wurtzite Al₀.₆₇Sc₀.₃₃N alloyed with Mg and Ti at 2.08% and 2.08% of the cation sites, respectively, stress-free, Al₃₀Sc₁₆TiMgN₄₈ SQS supercell, one configuration
functional: DFT (LDA)
remark: not checked against measurements
lattice parameter a: 3.259 Å
c lattice parameter: 4.902 Å

tetragonal LaIr₂B₂C (space group I4/mmm, No. 139), structure optimized with r2SCAN
functional: PBEsol + Boltzmann transport with a constant relaxation time
remark: the same calculation in r2SCAN missed its lab check on Hall coefficients for a constant mean free path
weak-field ordinary Hall coefficient at 295 K with the magnetic field along the a axis: 3.47 ×10⁻¹⁰ m³/C
ordinary Hall resistivity per unit field ρ_H/B at 295 K for weak B along c (negative for electron-like conduction): 0.955 ×10⁻¹⁰ m³/C
directionally averaged low-field Hall coefficient R_0 at T = 295 K: 2.63 ×10⁻¹⁰ m³/C

intermediate formed when ZrF₄ undergoes gas-phase ligand exchange with BH₃ to yield ZrHF₃ and BH₂F, spin singlet, original and newly formed bonds coexisting
functional: PBE0-D3(BJ)//ωB97X-D3(BJ)
remark: not checked against measurements
relative enthalpy at 298 K (vs. separated reactants): -70.9 kJ/mol

Al(NMe2)3 adsorbed on amorphous Al2O3 with 7.2 OH per nm², coverage 0.90 per nm², intact
functional: RPBE-D3//r2SCAN+rVV10
remark: not checked against measurements; one small patch, and a learned potential made the glass; counts from the monomer, though the vapour can be largely dimers; the surface is metastable, as it has a lower form; at best metastable, as a reacted form is lower in r2SCAN+rVV10; a bond of the surface opens
adsorption energy, negative when adsorption is favourable: -2.15 eV

an isolated pair of neutral Al atoms, lowest electronic state found, the interaction energy over the bare nuclei's repulsion
functional: scalar-relativistic r2SCAN
remark: not checked against measurements
Coulomb screening function at an internuclear distance of 0.8 Å: 0.0346
Coulomb screening function at an internuclear distance of 0.9 Å: 0.0253
Coulomb screening function at an internuclear distance of 1 Å: 0.0192
Coulomb screening function at an internuclear distance of 1.1 Å: 0.0149
Coulomb screening function at an internuclear distance of 1.2 Å: 0.0118
Coulomb screening function at an internuclear distance of 1.3 Å: 0.00935

N_O in a-InGaZnO₄ (cooling rate 3 K/ps), In–O bond distances of 2.06, 2.09 and 2.10 Å at this oxygen site before the defect is introduced
functional: DFT-HSE06
remark: a learned potential made the glass; not checked against measurements, and a related check on crystals missed; a single hole may be bound too weakly; one site in one model
defect correlation energy U_eff: 0.79 eV

HfO₂, polar orthorhombic phase (Pca21), (011)-oriented film under -3% epitaxial (biaxial) strain, coherent polarization switching through the tetragonal phase
functional: r2SCAN+rVV10
transition-state volume per cation: 32.23 Å^3
computed band gap (at the transition state): 5.15 eV

gaseous HfCl3(NHMe), name: trichloro(methylamido)hafnium
functional: PBE0-D3(BJ)//ωB97X-D3(BJ)
remark: not checked against measurements
vertical ionization potential: 9.48 eV
AIE: 8.91 eV
vertical electron affinity (VEA): 0.20 eV
adiabatic electron affinity (AEA): 0.60 eV
E(neutral) − E(anion) at the anion's equilibrium geometry: 2.03 eV

amorphous In-Ga mixed oxide with a molar In-to-Ga ratio of 2:1, O atom (bonded to 2 In and 1 Ga; 2.86 Å from the defect) at interstitial H (charge +1; as a hydroxyl; nearest metals Ga at 2.5 Å, Ga at 2.6 Å, In at 2.7 Å, In at 2.8 Å and In at 2.9 Å)
functional: LAK on r2SCAN geometries
remark: such values missed their lab check; a learned potential made the glass
¹⁷O C_Q: 4.91 MHz

gaseous NbF4, name: niobium tetrafluoride
functional: ωB97M-V//ωB97X-D3(BJ)
contribution of niobium 4d atomic orbitals to the molecular orbital that loses an electron on vertical ionization: 67 %
contribution of fluorine 2p atomic orbitals to the molecular orbital that loses an electron on vertical ionization: 18 %
contribution of niobium 5s atomic orbitals to the molecular orbital that loses an electron on vertical ionization: 7 %
residual weight of the vertically ionized orbital after projecting out the occupied free-atom shells: 8 %
root-mean-square radius of the orbital emptied on vertical ionisation: 1.3 Å

3R-MoS2 (space group R3m), B on S's site, on the 3a site with 3 Mo neighbours at a mean 2.40 Å, in the growth that favours it most, with chemical potentials relative to the elements of -0.2 eV for B and -1 eV for S
functional: r2SCAN+rVV10 with HSE06 band edges
remark: not checked against measurements
formation energy in the -1 charge state with the Fermi level at the valence band maximum: 3.41 eV
formation energy with the Fermi level at midgap: 2.69 eV

surface vacancy on fcc Al(210), ideal bulk-truncated surface
functional: DFT-r2SCAN
remark: not checked against measurements; this ideal face wouldn't be stable in equilibrium
Vineyard frequency prefactor, hop along [001]: 35 THz
magnitude of the imaginary mode frequency at the saddle point for the hop along [001]: 1.9 THz

surface decomposition of Mo(CH₂CCH₂)* to Mo* + CH₂CCH₂* over Mo(111)
functional: harmonic transition-state theory on optB88-vdW//rev-vdW-DF2
remark: the same calculation in rev-vdW-DF2 missed its lab check on barriers; the saddle has no imaginary mode on a rigid slab
base-10 logarithm of the forward reaction rate constant in s⁻¹ at 200 °C: 6.7
base-10 logarithm of the forward reaction rate constant in s⁻¹ at 300 °C: 7.9
base-10 logarithm of the forward reaction rate constant in s⁻¹ at 400 °C: 8.7
log10 of the reverse rate coefficient in s⁻¹ per surface site at 300 °C, for unit coverages of the reacting species: 8.6

a shorted capacitor of tetragonal (P4mm) PbTiO3 (001) between Ru-ended RuAl(001) electrodes, 17 cation planes thick, ending in PbO, CsCl-type RuAl strained to fit the film, abrupt single-domain model, planes counted from the interface that the polarization points away from
functional: r2SCAN+rVV10
remark: not checked against measurements; the electrode is strained by up to 8.0%
DOS at the Fermi level in cation layer 13: 0.00013 per eV per cation
DOS at the Fermi level in cation layer 14: 0.0013 per eV per cation
DOS at the Fermi level in cation layer 15: 0.0074 per eV per cation
DOS at the Fermi level in cation layer 16: 0.030 per eV per cation
DOS at the Fermi level in cation layer 17: 0.23 per eV per cation

4H-SiC, point defect B_Si, 4H, charge state 0, S = 1/2, hexagonal Si site, approximately Cs symmetry
functional: DD-PBE0 on HSE06 geometries
N↑ − N↓ summed over all B atoms: 0.03 electrons
N↑ − N↓ summed over all C atoms: 0.91 electrons
N↑ − N↓ summed over all Si atoms: 0.07 electrons

Al-substituting Cl at the [001] symmetric tilt Σ5 (310) grain boundary in CsCl-type IrAl, areal solute density 1/0.85 nm⁻²
functional: RPBE
remark: not checked against measurements; the solute relaxes over 1 Å off that site
min E_seg vs. substitutional solute in bulk IrAl (E_seg < 0: segregation favored): -2.24 eV